Simulation summary

| formula | system | method | remark | core-level Sn 3d5/2 binding energy (from the vacuum level of the adsorbate-free surface, calibrated to one measured line) [eV] |
|---|---|---|---|---|
| α-cristobalite SiO₂(101) surface with 4.9 single silanol groups per nm² | Sn atom (bonded to 4 Cl, and to O of the surface) of intact adsorbed SnCl4, adsorbate coverage of 0.61 per nm² | HSE06 ΔSCF on r2SCAN+rVV10 geometries | its lab check passed, but had no case like this; its calibration, in a metal, may not carry over | 494.03 |